First-principles data

Compound	Symmetry	System	Method	Remark	E_form [eV/atom]
SnWMoSe3S3	Cm, No. 8	-	SOGGA	doubtful: it includes the strain energy of another functional's geometry	-0.47
Ag3TeSeS2F	Cm	-	PBEsol	-	-0.27
SrScAgSSe2	Cmcm, No. 63	-	MS1	doubtful: it includes the strain energy of another functional's geometry	-1.52
SrAgCuGe2	I-4m2	-	PBEsol	-	-0.37
Mg3Y3CuGe2	P-62m, No. 189	-	r²SCAN+D3(BJ)	-	-0.68
Fe4Pd5	I4/mmm, No. 139	-	HSE06	doubtful: it includes the strain energy of another functional's geometry	-0.24
NbW3S7Se	Cm	sheet, 1 layer	r²SCAN+D3(BJ)	-	-0.92
Pt2NiIn4	R-3m, No. 166	-	r2SCAN	-	-0.40
CuAg3Ge2S6	P1, No. 1	-	HSE06	-	-0.33
Sc4Ir3Ag	R-3m, No. 166	-	PET-OMat-S (machine-learned potential)	-	-0.85
Hf2ZrNi2Si3	C2/m, No. 12	-	r2SCAN	-	-0.92
Au2Sn3	R-3c, No. 167	-	AM05	doubtful: it includes the strain energy of another functional's geometry	-0.01